{"compound": "CsAu(NH3)", "space_group": "C2/c", "method": "r2SCAN", "b-axis hole mass m_h,b [m_0]": 0.38, "a-axis hole effective mass [m_0]": 0.56, "effective mass of holes along c* [m_0]": 47}
{"compound": "B₃BaLiS₆", "space_group": "Cc", "method": "r2SCAN", "m_e* [m_0]": 2.40}
{"compound": "NaCa2Al2(PO4)2(OH)F4·2H2O", "space_group": "P21/m", "method": "r2SCAN", "average Bader volume of Na [Å³]": 8.2, "average Bader volume of Ca [Å³]": 11.6, "average Bader volume of Al [Å³]": 3.1, "average Bader volume of H [Å³]": 1.4, "average Bader volume of P [Å³]": 2.8, "average Bader volume of O [Å³]": 14.7}
{"compound": "Ba₂Cd₂Cu₂S₅", "space_group": "C2/m", "method": "r2SCAN shifted to the HSE06 gap", "n_∞": 2.42, "high-frequency dielectric constant ε_∞": 5.87, "index of refraction n for 589 nm light": 2.61, "double refraction at long wavelengths": 0.106, "Δn(589 nm)": 0.187, "absorption threshold for vertical transitions at α = 1 μm⁻¹ [eV]": 2.33}
{"compound": "AuMg₃Rh₂Y₃", "space_group": "P-62m", "method": "r2SCAN", "ρλ product along the least favorable axis [×10⁻¹⁶ Ω m²]": 30.5}
{"compound": "Cr2Rh3Ir3", "space_group": "P-6m2", "method": "r2SCAN", "saturation magnetization [T]": 0.13, "spin polarization P at the Fermi energy [%]": 28}
{"compound": "C₉H₁₆B₁₀N₂", "space_group": "P-1", "method": "HSE06", "calculated bandgap [eV]": 4.77}
{"compound": "Ir₄MnW₃", "space_group": "I4/mmm", "method": "r2SCAN", "n(W 5d) per atom summed over filled states": 4.9, "DOS-weighted average of E − E_F over occupied W 5d states [eV]": -3.38, "n(Mn 3d) per atom summed over filled states": 5.6, "DOS-weighted average of E − E_F over occupied Mn 3d states [eV]": -2.65, "n(Ir 5d) per atom summed over filled states": 7.9, "DOS-weighted average of E − E_F over occupied Ir 5d states [eV]": -3.73}
{"compound": "Sb₇Sn", "space_group": "Pm", "system": "119Sn Mössbauer spectrum", "method": "r2SCAN+rVV10", "δ_IS (Sn, rel. to CaSnO₃ or SnO₂) [mm/s]": 2.54, "electric quadrupole splitting at the tin nucleus [mm/s]": -0.42, "principal component of the electric field gradient at the tin site [×10²¹ V/m²]": 5.06, "asymmetry parameter η of the Sn EFG tensor": 0.08}
{"compound": "Mn₃P₂Sr", "space_group": "C2/m", "method": "r2SCAN", "nearest-neighbour bond length d(Mn–P) [Å]": 2.36, "nearest-neighbour bond length d(Sr–P) [Å]": 3.12}
{"compound": "Ag₂Ca₃Mg₉", "space_group": "Immm", "method": "r2SCAN", "intraband plasma frequency [eV]": 5.07, "rms band velocity at the Fermi level [×10⁵ m/s]": 6.76, "resistivity–mean free path product (ρλ) [×10⁻¹⁶ Ω m²]": 13.9, "minimum plasma energy ħω_p [eV]": 4.83, "largest principal plasma frequency [eV]": 5.30, "best-axis ρλ [×10⁻¹⁶ Ω m²]": 13.3}
{"compound": "Pb2CdPuO6", "space_group": "C2/m", "method": "HSE06", "calculated E_g (direct) [eV]": 2.49}
{"compound": "Sr2PrPaBi4", "space_group": "P2/m", "method": "HSE06", "remark": "4f levels left out", "calculated E_g (direct) [eV]": 0.36}
{"compound": "B₂Ca₃Pt₉Si", "space_group": "P-3m1", "method": "r2SCAN", "nearest-neighbour bond length d(Pt–B) [Å]": 2.10, "nearest-neighbour bond length d(Pt–Si) [Å]": 2.45, "nearest-neighbour bond length d(Ca–Pt) [Å]": 2.86}
{"compound": "FeScTeO6", "space_group": "P42nm", "method": "r2SCAN+U", "magnetic moment [μB/atom]": 0.00}
{"compound": "PbTe₂", "space_group": "I4/mcm", "method": "r2SCAN+rVV10", "electronic density of states N(E_F) with SO coupling [per eV per atom]": 0.07}
{"compound": "AsBTa₂", "space_group": "P6₃/mmc", "method": "r2SCAN", "principal component of the electric field gradient at the tantalum site [×10²¹ V/m²]": -2.75, "asymmetry parameter η of the Ta EFG tensor": 0.00, "size of the Ta NMR quadrupolar coupling C_Q [MHz]": 211, "highest Ta NQR frequency [MHz]": 45.1, "principal component of the electric field gradient at the boron site [×10²¹ V/m²]": 0.13, "asymmetry parameter η of the B EFG tensor": 0.00}
{"compound": "InPd₂RuSc₄", "space_group": "R-3m", "method": "r2SCAN", "DOS at E_F [per eV per atom]": 0.60}
{"compound": "CdTi(SO4)3", "space_group": "R3c", "method": "r2SCAN + spin-orbit coupling", "spin splitting ΔE_VB [meV]": 2, "conduction-band spin splitting Δ_c [meV]": 0.00}
{"compound": "C₁₂H₄₄Cl₆N₆O₄", "space_group": "P-1", "method": "r2SCAN+rVV10", "nearest-neighbour bond length d(H–O) [Å]": 0.97, "nearest-neighbour bond length d(H–N) [Å]": 1.04, "nearest-neighbour bond length d(C–H) [Å]": 1.09, "nearest-neighbour bond length d(H–Cl) [Å]": 2.02}
{"compound": "Ni₂PdSc₄Zn", "space_group": "R-3m", "method": "r2SCAN", "nearest-neighbour bond length d(Sc–Ni) [Å]": 2.76, "nearest-neighbour bond length d(Sc–Pd) [Å]": 2.79, "nearest-neighbour bond length d(Sc–Zn) [Å]": 2.80}
{"compound": "MgRhGa4", "space_group": "Pmma", "method": "r2SCAN", "mean atoms-in-molecules (AIM) charge on Mg [e]": 1.57, "mean atoms-in-molecules (AIM) charge on Rh [e]": -1.30, "mean atoms-in-molecules (AIM) charge on Ga [e]": -0.07}
{"compound": "Li4Tl3Sn", "space_group": "I4/mmm", "system": "119Sn Mössbauer spectrum", "method": "r2SCAN", "δ_IS (Sn, rel. to CaSnO₃ or SnO₂) [mm/s]": 2.25, "electric quadrupole splitting at the tin nucleus [mm/s]": -0.57, "principal component of the electric field gradient at the tin site [×10²¹ V/m²]": 6.88, "asymmetry parameter η of the Sn EFG tensor": 0.00}
{"compound": "In₅Mg₅Sr₂", "space_group": "Pmmm", "method": "r2SCAN", "optical dielectric constant (real part, 633 nm)": -14, "ε_2 at 633 nm": 19}